Computed values

Calculations on a Si substitutional on Sb in F12Sb2Sr (No. 2) (at the defect's most favorable μ limit) with r2SCAN+rVV10 with HSE06 band edges (remark: further charges may be stable) yield a defect formation energy E^f for a mid-gap Fermi level of 0.44 eV.